First-principles data

CsAcTeSe (R3m) by AM05 -> computed E_gap 2.01 eV
ScZrRh₂ (Fm3̄m) by HSE -> computed E_gap 0.00 eV